DFT results

Compound & System & Functional & Remark & Shortest distance from the molecule's O to an inhibitor's H [Å] & Vertical position of the precursor's Ru atom relative to the topmost non-hydrogen atom of the unperturbed layer, positive above [Å] & Bader charge of the adsorbate [e] \\
\hline
clean Cu(111) & RuO4 adsorbed on a full inhibitor layer of benzotriazole (bound by benzotriazole → C6H4N3* + ½ H2; 4.7 per nm²), less one molecule per cell,, 1.48 nm² cell & r2SCAN+rVV10 & it binds more strongly between the inhibitors; the adsorbed precursor is ionized, so this holds only at about one per cell & 2.44 & 1.4 & -0.43 \\